Simulation summary

- 4H-silicon carbide (P6₃mc), Al_C, C(h) site, total magnetization 1 μ_B (q = 0) and 0 μ_B (q = -1), metastable structure at q = -1: HSE (remark: the same atoms are lower as another defect; such barriers missed their lab check, and real ones can be far lower) classical capture barrier from the configuration-coordinate curves (electron capture at charge 0) 0.62 eV, Marcus capture barrier (electron capture at charge 0) 0.60 eV, Marcus capture barrier (hole capture at charge -1) 1.54 eV
- wurtzite aluminum nitride, Zn_Al-V_N pair, charge +1, spin 1/2, about Cs symmetry, nucleus: Al with 4 N at 1.87 to 1.92 Å, 2.99 Å from the atom with the most spin, mean of 2 alike: PBEsol on HSE06 geometries (remark: the sign means little, as η is near 1) quadrupole coupling eQVzz/h of ²⁷Al -3.09 MHz
- nickel disilicide (NiSi₂) (Fm3̄m), In_Si: r²SCAN (remark: not checked against measurements) solution energy (against bulk In and bulk Si) 0.79 eV
- WH(O)Cl₃ + H₂ → WH₂(O)Cl₂ + HCl protolysis transition state in the gas phase, reaction path with 2S+1 = 1: ωB97X-V H-Cl distance (forming bond) 1.68 Å, H-Cl Mayer bond order (forming bond) 0.34
- baddeleyite-type hafnium oxide, In_Hf-Sc_Hf pair, charge -1, spin 1/2, about C1 symmetry, nucleus: Hf with 7 O at 2.02 to 2.28 Å, 4.63 Å from the atom with the most spin: HSE (remark: a lower, rearranged state exists; the isotropic part lacks core polarization) isotropic ¹⁷⁷Hf hyperfine coupling a 7.62 MHz, axial ¹⁷⁷Hf hyperfine coupling b (A∥ = a + 2b) 0.87 MHz
- the reaction CH3OH* → CH3* + OH* on Ru(10-15) precovered with 2.4 Me-amd per nm², 1.69 nm² cell, Me-amd: N,N'-dimethylacetamidinate: harmonic transition-state theory on RPBE//rev-vdW-DF2 (remark: the reactant is unbound in this method, so this means little) log10 of the forward rate constant in s⁻¹ (200 °C) 0.4, log10 of the forward rate constant in s⁻¹ (300 °C) 2.7, log10 of the forward rate constant in s⁻¹ (400 °C) 4.3
- diamond (carbon), O_C-V_C pair, most favourable atomic arrangement for each defect charge: DD-r2SCAN lowest principal value of the elastic dipole (positive if it expands the crystal) (charge 0) -1.3 eV, middle principal value of the elastic dipole (positive if it expands the crystal) (charge 0) -1.3 eV, highest principal value of the elastic dipole (positive if it expands the crystal) (charge 0) 6.8 eV
- the aqueous cleavage of the Si-O bond of Si(OH)3-OSi(OSiH3)3 (a cluster model of SiO2) by acid hydrolysis with H3O⁺, 3 further explicit waters, etchant at 1 mol/L, associative path: PBE0-D3(BJ)/SMD//B3LYP-D4 (remark: this method missed its lab check; probably too high, as the hydronium must stay beside the bond) Gibbs energy of the reactant complex relative to the separated reactants (25 °C) 23.7 kJ/mol, Gibbs energy of the first transition state relative to the separated reactants (Si-O forms and H transfer, 25 °C) 88.3 kJ/mol, Gibbs energy of the intermediate relative to the separated reactants (adduct, 25 °C) 86.8 kJ/mol, Gibbs energy of the second transition state relative to the separated reactants (Si-O breaks and H transfer, 25 °C) 87.8 kJ/mol, Gibbs energy of the product complex relative to the separated reactants (25 °C) 47.7 kJ/mol
- Ir_Al in RuAl(100) (Al termination, depth 5.8 Å): rev-vdW-DF2 height of Ir above the clean surface's top atoms -5.77 Å, displacement of Ir from the lattice site 0.02 Å, distance from Ir to the nearest Ru 2.60 Å, distance from Ir to the nearest Al 2.97 Å, Bader charge of Ir -0.47 e, largest displacement of a host atom 0.06 Å
- Ir(111) slab with a p(2×2) array of O adatoms in threefold fcc positions (¼ monolayer), Al atom (bonded to 3 H and N) of intact adsorbed AlH3(NMe3), adsorbed at a surface density of 0.98 × 10¹⁴ per cm²: r2SCAN+rVV10 (remark: at best metastable, as a reacted form is lower) bond length Al-H 1.60 Å, bond length Al-N 2.08 Å, height above the adsorbate-free surface's top heavy atom 4.6 Å
- a-InGaZnO₄ obtained at a quenching rate of 270 K ps⁻¹, In atom (with a share of the trapped electrons; neighbours O at 2.11, 2.11 and 2.19 Å; nearest metal Ga at 2.62 Å; 1.33 Å from the defect) at an O vacancy with one H 2.7 Å away (charge -1; as H on metal; the missing O was bonded to 1 In, 1 Ga and 1 Zn; the metals nearest to the vacant site are In at 1.3 Å, Ga at 1.6 Å, Zn at 2.7 Å, In at 3.1 Å and Ga at 3.4 Å): r²SCAN (remark: a learned potential made the glass; metals trap two of the electrons, and in HSE06 such forms are almost never as stable as charge +1) gain of s electrons in the atom's sphere (relative to the same atom without the defect) 0.13
- Q³ α-cristobalite SiO₂(101) surface (4.9 SiOH nm⁻²), band of the O-H stretch of hydrogen-bonded OH bonded to Si (one mode per cell) at the reacting site before the step O-Hf(OMe)3* → O-HfH(OMe)2* + H2C=O (earlier: Hf(OMe)4 monomer binds at O-H and loses OMe as MeOH), cell area 1.6 nm²: GGA-PBEsol mean length of the stretching bonds 0.996 Å
- CuAu-type In₀.₅Ga₀.₅As, Cd_Ga, In and Ga in alternate (001) planes (the real alloy is mostly random), charge -1, atom: As with 1 Ga at 2.42 Å, 2 In at 2.59 Å and 1 Cd at 2.62 Å, 2.6 Å from the defect: PBEsol ΔSCF on r2SCAN geometries (remark: such values missed their lab check; one k-point can split like atoms by about 0.3 eV) core-level As 3d binding-energy shift (relative to the perfect crystal) -0.48 eV
- O vacancy near the SiO₂/polar-Al₀.₂₅Ga₀.₇₅N interfaces, 1.8 Å into a-SiO₂, interface 2 = N-face (0001̄) Al₀.₂₅Ga₀.₇₅N in contact with SiO₂, site bonded to 1 Ga + 1 Si: TASK (remark: one site in one model; a metastable level in HSE06; the defect moves or rebonds away from this site; not converged with the cell's size; the same calculation in HSE06 missed its lab check) transition level above valence band of Al0.25Ga0.75N (+2/+1) 2.57 eV, transition level above valence band of Al0.25Ga0.75N (+1/0) 1.00 eV
- bilayer of HfSSe (S-Hf-Se from the bottom) on GaSe sliding from AbbA BcA to AbbA CaB stacking, atomic planes listed from the bottom, A/B/C for anions, layers strained to share one in-plane unit cell: rev-vdW-DF2 (remark: not checked against measurements; sensitive to the choice of valence shells) interlayer binding energy (in AbbA BcA stacking) 17.01 meV/Å², sliding barrier (out of AbbA BcA stacking) 20.09 meV per unit cell, sliding barrier per area (out of AbbA BcA stacking) 1.669 meV/Å², sliding barrier (out of AbbA CaB stacking) 6.51 meV per unit cell, peak interlayer shear stress (out of AbbA BcA stacking) 331 MPa
- Ta substituting for Si at the (211) twin boundary in C11b WSi2, one solute atom per 0.85 nm²: GGA-PBEsol (remark: not checked against measurements) segregation energy from a substitutional site in bulk WSi2 (negative if bound) (most stable site) -2.99 eV